First-principles data

We ran r2SCAN+rVV10 on CdZn3Sb2Te3(210) surface [P2221] and found that its ionization potential (IP) is 5.03 eV.